| compound | case | method | remark | result |
|---|---|---|---|---|
| Cu_4 cluster on the clean α-MoO3(010) surface | lowest-lying isomer found, unreacted with the support | PBEsol | the same calculation in r2SCAN+rVV10 missed its lab check; may include a change of the surface itself; the program warned about an electronic state | E_(N−1) + E1 − EN (adsorbed clusters and isolated adatom) 0.62 eV |
| 3-atom Mo cluster supported on α-cristobalite SiO2(101) with a single-silanol density of 4.9 nm⁻² | lowest-lying isomer found, unreacted with the support | PBEsol | the same calculation in r2SCAN+rVV10 missed its lab check; may include a change of the surface itself; rests on an intact structure that is metastable against reacting with the surface; the flat form isn't level | E_(N−1) + E1 − EN (adsorbed clusters and isolated adatom) 3.49 eV |
| Ag5/Ti(0001) | lowest-lying isomer found, unreacted with the support | PBEsol | the same calculation in r2SCAN+rVV10 missed its lab check; a larger cell may hold a lower, longer shape; the program warned about an electronic state; the slab's magnetism may be an artefact | E_(N−1) + E1 − EN (adsorbed clusters and isolated adatom) 0.14 eV |
| 4-atom iridium nucleus on the surface of monolayer MoS2 | lowest-lying isomer found, unreacted with the support | rev-vdW-DF2 | the same calculation in r2SCAN+rVV10 missed its lab check; rests on an intact structure that is metastable against reacting with the surface | E_(N−1) + E1 − EN (adsorbed clusters and isolated adatom) 2.12 eV; fragmentation energy, N → 2 + 2 atoms, both fragments adsorbed 2.55 eV |
| a 6-atom Ag cluster on bare cubic TaN(100), distorted | lowest form found, unreacted with the surface | RPBE | the same calculation in r2SCAN+rVV10 missed its lab check; a larger cell may hold a lower, longer shape; a soft, vacancy-free slab, unlike the real crystal | E_(N−1) + E1 − EN (adsorbed clusters and isolated adatom) 0.51 eV |
| 4-atom Co cluster on TiN(111) terminated by a complete O layer at the positions of the next N layer | lowest-lying isomer found, unreacted with the support | r2SCAN+rVV10 | this method missed its lab check; rests on an intact structure that is metastable against reacting with the surface; an idealized termination | E_(N−1) + E1 − EN (adsorbed clusters and isolated adatom) 0.67 eV |
| Rh_3 on fully CH3-terminated Si(111) (one CH3 on each top Si atom) | lowest-lying isomer found, unreacted with the support | rev-vdW-DF2 | the same calculation in r2SCAN+rVV10 missed its lab check; may include a change of the surface itself; an atom lies within the surface; includes the cost of raising sunken adatoms to the surface; rests on an intact structure that is metastable against reacting with the surface | E_(N−1) + E1 − EN (adsorbed clusters and isolated adatom) -1.41 eV |
| 6-atom Ag cluster on the bare, p(2×2)-reconstructed Ge(100) surface with buckled dimers | lowest-lying isomer found, unreacted with the support | rev-vdW-DF2 | the same calculation in r2SCAN+rVV10 missed its lab check; may include a change of the surface itself; an atom lies within the surface | E_(N−1) + E1 − EN (adsorbed clusters and isolated adatom) 0.49 eV |
| a 6-atom Sb cluster on Mo(110) | lowest form found, unreacted with the surface | RPBE | the same calculation in r2SCAN+rVV10 missed its lab check; a larger cell may hold a lower, longer shape | E_(N−1) + E1 − EN (adsorbed clusters and isolated adatom) -0.14 eV |
| cluster of 6 Ag atoms on graphene | lowest-lying isomer found, unreacted with the support | rev-vdW-DF2 | the same calculation in r2SCAN+rVV10 missed its lab check; the program warned about an electronic state | E_(N−1) + E1 − EN (adsorbed clusters and isolated adatom) 2.26 eV |
| cluster of 4 molybdenum atoms on adsorbate-free CoSi2(111) whose surface is a Si-Co-Si trilayer | lowest-lying isomer found, unreacted with the support | r2SCAN+rVV10 | this method missed its lab check; a much lower form may have been missed; rests on an intact structure that is metastable against reacting with the surface; the flat form isn't level | E_(N−1) + E1 − EN (adsorbed clusters and isolated adatom) 0.86 eV |
| Cu_4/1T-SnS2 (monolayer) | lowest-lying isomer found, unreacted with the support | rev-vdW-DF2 | the same calculation in r2SCAN+rVV10 missed its lab check; a much lower form may have been missed; rests on an intact structure that is metastable against reacting with the surface; the flat form isn't level | E_(N−1) + E1 − EN (adsorbed clusters and isolated adatom) 0.00 eV |
| W4/Ag(111) | lowest-lying isomer found, unreacted with the support | r2SCAN+rVV10 | this method missed its lab check; rests on an intact structure that is metastable against reacting with the surface | E_(N−1) + E1 − EN (adsorbed clusters and isolated adatom) 3.36 eV |
| nickel cluster (n = 5) on a bare NiAl(110) substrate | lowest-lying isomer found, unreacted with the support | r2SCAN+rVV10 | this method missed its lab check; a larger cell may hold a lower, longer shape | E_(N−1) + E1 − EN (adsorbed clusters and isolated adatom) 0.56 eV |
| Ir5/Ir(111) | lowest-lying isomer found, unreacted with the support | RPBE | the same calculation in r2SCAN+rVV10 missed its lab check; a larger cell may hold a lower, longer shape | E_(N−1) + E1 − EN (adsorbed clusters and isolated adatom) 1.36 eV |
| a 4-atom Ta cluster on monolayer 1T-HfS2 | lowest form found, unreacted with the surface | rev-vdW-DF2 | the same calculation in r2SCAN+rVV10 missed its lab check; a much lower form may have been missed; rests on an intact structure that is metastable against reacting with the surface | E_(N−1) + E1 − EN (adsorbed clusters and isolated adatom) 1.49 eV |
| tantalum cluster (n = 6) on a bare TiC(100) substrate | lowest-lying isomer found, unreacted with the support | RPBE | the same calculation in r2SCAN+rVV10 missed its lab check; a larger cell may hold a lower, longer shape; rests on an intact structure that is metastable against reacting with the surface | E_(N−1) + E1 − EN (adsorbed clusters and isolated adatom) 1.80 eV |
| a 3-atom Fe cluster on monolayer WSe2 | lowest form found, unreacted with the surface | rev-vdW-DF2 | the same calculation in r2SCAN+rVV10 missed its lab check; rests on an intact structure that is metastable against reacting with the surface; a cluster changed between flat and heaped in this method; the flat form isn't level | E_(N−1) + E1 − EN (adsorbed clusters and isolated adatom) 1.76 eV |
| molybdenum cluster (n = 5) on a bare GaN(10-10) substrate | lowest-lying isomer found, unreacted with the support | rev-vdW-DF2 | the same calculation in r2SCAN+rVV10 missed its lab check; rests on an intact structure that is metastable against reacting with the surface | E_(N−1) + E1 − EN (adsorbed clusters and isolated adatom) 2.18 eV; fragmentation energy, N → 3 + 2 atoms, both fragments adsorbed 1.87 eV |
| Cu_4/1T-PtSe2 (monolayer) | lowest-lying isomer found, unreacted with the support | r2SCAN+rVV10 | this method missed its lab check; rests on an intact structure that is metastable against reacting with the surface | E_(N−1) + E1 − EN (adsorbed clusters and isolated adatom) 0.87 eV |
| a 4-atom Pt cluster on hydroxylated α-Al2O3(0001), with 15.3 bridging OH per nm² | lowest form found, unreacted with the surface | rev-vdW-DF2 | the same calculation in r2SCAN+rVV10 missed its lab check; the program warned about an electronic state | E_(N−1) + E1 − EN (adsorbed clusters and isolated adatom) 2.06 eV; energy released per atom on forming the adsorbed cluster from free gas-phase atoms (positive if exothermic) 3.48 eV |
| 4-atom cobalt nucleus on the surface of monolayer WS2 | lowest-lying isomer found, unreacted with the support | PBEsol | the same calculation in r2SCAN+rVV10 missed its lab check; rests on an intact structure that is metastable against reacting with the surface | E_(N−1) + E1 − EN (adsorbed clusters and isolated adatom) 0.80 eV; fragmentation energy, N → 2 + 2 atoms, both fragments adsorbed 1.23 eV |
| aluminum cluster (n = 6) on a bare GaAs(110) substrate | lowest-lying isomer found, unreacted with the support | rev-vdW-DF2 | the same calculation in r2SCAN+rVV10 missed its lab check; the program warned about an electronic state; the flat form isn't level | E_(N−1) + E1 − EN (adsorbed clusters and isolated adatom) 0.94 eV |
| Pd5/Cu(111) | lowest-lying isomer found, unreacted with the support | r2SCAN+rVV10 | this method missed its lab check; a larger cell may hold a lower, longer shape | E_(N−1) + E1 − EN (adsorbed clusters and isolated adatom) 0.69 eV |